Simulation summary

## In$_2$GaAl$_5$N$_8$ in P3m1, no. 156, neutral In-on-Al antisite defect (site 5 of 5), 48-atom supercell
GGA-PBE results
average outward breathing displacement of the defect's nearest neighbours: 0.212 Å
displacement d$_{max}$ of the most displaced host atom: 0.218 Å

## SiGe$_2$N$_4$ in Imma, no. 74
r2SCAN+D3(BJ) results
remark: doubtful: it includes the strain energy of another functional's geometry
ΔE$_f$: -0.5 eV atom⁻¹

## HfVTi2Si8 in Cm
GGA-PBE results
mean density of states in a window of roughly ±0.4 eV centred on E$_F$: 0.385 states/eV per atom

## rock-salt SrO in Fm-3m, (110) surface, 3.6 Å film
GGA-PBEsol results
E$_{surf}$: 1.0 J m-2